DFT results

According to r²SCAN, CsYMnCl6 (cesium yttrium manganese chloride) (P-31m) has a formation energy of -2.2 eV/atom.